At the r2SCAN + SOC level, RaNb2O6 (space group P21/c) shows a r²SCAN energy gap with spin-orbit interaction of 3.13 eV. At the r2SCAN + SOC level, Cu2AsBr5 (space group P1) shows a r²SCAN energy gap with spin-orbit interaction of 0.95 eV. At the r2SCAN + SOC level, ordered ZnTe0.5Se0.5 (space group P3m1) shows a r²SCAN energy gap with spin-orbit interaction of 0.77 eV. As measured, ZnTe0.5Se0.5 (alloy, F-43m) has a band gap of 2.12 eV. According to r2SCAN + SOC, Na3VO2(HIO6)·5H2O (space group P-1) has a r²SCAN energy gap with spin-orbit interaction of 3.32 eV.